First-principles data

We ran r2SCAN on orthorhombic Ni2Co3Mn3 in Immm (remark: doubtful) and found that its lowest optical-branch frequency at the BZ center (negative for an imaginary mode) is 67.66 cm⁻¹.
We ran PBEsol on Mn2AlGa in P4/mmm and found that its lowest optical-branch frequency at the BZ center (negative for an imaginary mode) is 191.8 cm⁻¹.
When rhombohedral TiSrH4 in R-3m (6 GPa) is calculated with HSE06, the lowest optical-branch frequency at the BZ center (negative for an imaginary mode) is 137.2 cm⁻¹.
When Hg2Zn2S3Te in Cm is calculated with Stillinger-Weber (force field), the lowest optical-branch frequency at the BZ center (negative for an imaginary mode) is 57.30 cm⁻¹.